First-principles data

Q: What does r²SCAN give for SrYAuS3 in P21/m?
A: The formation energy is -1.81 eV/atom.

Q: What does GLLB-SC give for GeH3BCl5NSi in P21/m (at p = 3 GPa)?
A: The calculated smallest direct gap is 7.742 eV.

Task: estimate the LDA result for NbMnNiAl in F-43m (in the NbMnIrAl lattice).
Answer: net magnetic moment 0.00 μB/atom

Q: What does GGA-PBEsol give for Nb5C4N in R-3m?
A: The volume is 10.9 Å³/atom.

Task: estimate the r²SCAN result for Ti3In in Cmcm.
Answer: density 5.967 g/cm³, mean distance to the nearest neighbour 2.928 Å, lattice constant a 5.899 Å, lattice constant b 10.22 Å, lattice constant c 4.771 Å and mean distance from the In site to its 12 nearest neighbours 2.944 Å

Task: estimate the r²SCAN result for TiTa3B4 in Pmm2 (ε = +2.4% along [001], all other strain components zero).
Answer: calculated band gap 0.00 eV

Q: What does GGA-PBEsol give for alpha-Li3N (remark: without LO-TO splitting)?
A: The highest zone-center phonon frequency is 680 cm-1.

Task: estimate the HSE06+D3 result for InGa7Te3Se5 in P3m1 (-1.5% isotropic strain within the (0001) plane).
Answer: volume 27.1 Å³/atom